Computed values

RhPt12Cu3 (P4/mmm, tetragonal) | r2SCAN | resistivity times mean free path along worst axis 9.76 ×10⁻¹⁶ Ω m² | spin polarisation of current 15 %
GaSnBiTe (R3m, rhombohedral) | r2SCAN+rVV10 | resistivity times mean free path along worst axis 622 ×10⁻¹⁶ Ω m²
Ti3IrS6 (R-3, rhombohedral) | r2SCAN | resistivity times mean free path along worst axis 32.1 ×10⁻¹⁶ Ω m²
HfTiCu2Sn4 (P4mm, tetragonal) | r2SCAN | resistivity times mean free path along worst axis 19.6 ×10⁻¹⁶ Ω m²
Ta3WRu2 (P4/mmm, tetragonal) | r2SCAN | resistivity times mean free path along worst axis 25.9 ×10⁻¹⁶ Ω m² | spin polarisation of current 10 %
Mg6PtAg (R-3m, rhombohedral) | r2SCAN | resistivity times mean free path along worst axis 12.3 ×10⁻¹⁶ Ω m²
Pt3Au2Ga8 (Cmmm) | r2SCAN | resistivity times mean free path along worst axis 17.7 ×10⁻¹⁶ Ω m²
TiCuIn (P6_3/mmc, hexagonal) | r2SCAN | resistivity times mean free path along worst axis 27.5 ×10⁻¹⁶ Ω m²
MnRhP2 (Pmc2_1, orthorhombic) | r2SCAN | resistivity times mean free path along worst axis 34.0 ×10⁻¹⁶ Ω m²
La5Au2Zn (I4/mcm, tetragonal) | r2SCAN | resistivity times mean free path along worst axis 28.1 ×10⁻¹⁶ Ω m² | spin polarisation of current -14 %
Ba2Pt3AgSi4 (P-4m2) | r2SCAN | resistivity times mean free path along worst axis 38.1 ×10⁻¹⁶ Ω m²
Rh2B (Pnma, orthorhombic) | r2SCAN | resistivity times mean free path along worst axis 16.2 ×10⁻¹⁶ Ω m²